clean (0001)-oriented α-Al₂O₃ surface, surface Al atom (bonded to 3 O, and to N of the adsorbate; 0.1 Å above the adsorbate-free surface's top heavy atom) beside intact adsorbed NF3, θ = 0.73 nm⁻² | r²SCAN on r²SCAN+rVV10 geometries (remark: at best metastable, as a reacted form is lower) | ground-state q_Bader(Al): 2.46 e | Bader atomic charge q(Al) in the core-hole final state, hole charge counted: 2.92 e